{"compound": "molybdenite (MoS2)", "space_group": "P6_3/mmc", "system": "pair made of a Se dopant on a S site and a H interstitial", "method": "HSE", "(1+/0) charge transition level above the VBM [eV]": 1.02, "(1+/0) charge transition level below the CBM [eV]": 0.42, "(0/1-) charge transition level above the VBM [eV]": 1.16, "(0/1-) charge transition level below the CBM [eV]": 0.28}
{"compound": "Cu2HfTe2Se", "space_group": "C2/m", "system": "F on Se's site", "method": "r²SCAN with HSE06 band edges", "(1+/1-) charge transition level above the VBM [eV]": 0.69, "(1+/1-) charge transition level below the CBM [eV]": 0.20}
{"compound": "wurtzite MgSe", "system": "Li interstitial", "method": "r²SCAN+rVV10 with HSE06 band edges", "(1+/0) charge transition level above the VBM [eV]": 3.62, "(1+/0) charge transition level below the CBM [eV]": 0.07}
{"compound": "CdF6Pd", "space_group": "R-3", "system": "native Cd interstitial", "method": "r²SCAN with HSE06 band edges", "remark": "further charges may be stable", "(2+/1+) charge transition level above the VBM [eV]": 2.42, "(2+/1+) charge transition level below the CBM [eV]": 1.67, "(1+/0) charge transition level above the VBM [eV]": 3.73, "(1+/0) charge transition level below the CBM [eV]": 0.35}
{"compound": "ScSbSe3", "space_group": "R3m", "system": "Sb on Se's site, site 3a at 0 0 0.82", "method": "r²SCAN+rVV10 with HSE06 band edges", "(0/1-) charge transition level above the VBM [eV]": 0.01, "(0/1-) charge transition level below the CBM [eV]": 1.23}
{"compound": "tetragonal GeO2", "system": "Cl dopant on an O site", "method": "r²SCAN with HSE06 band edges", "remark": "further charges may be stable", "(1+/0) charge transition level above the VBM [eV]": 3.71, "(1+/0) charge transition level below the CBM [eV]": 0.02}
{"compound": "alpha-Al2O3", "system": "pair made of a C dopant on an O site and a C dopant on an O site", "method": "PBE0", "remark": "a level of C_O–C_O may be missing", "(2+/1+) charge transition level above the VBM [eV]": 3.96, "(1+/0) charge transition level above the VBM [eV]": 4.49, "(0/1-) charge transition level above the VBM [eV]": 5.18, "(1-/2-) charge transition level above the VBM [eV]": 5.69}
{"compound": "BaCuS3Sc", "space_group": "Cmcm", "system": "Ba vacancy", "method": "HSE", "(0/1-) charge transition level above the VBM [eV]": 0.03, "(0/1-) charge transition level below the CBM [eV]": 1.74, "(1-/2-) charge transition level above the VBM [eV]": 0.13, "(1-/2-) charge transition level below the CBM [eV]": 1.64}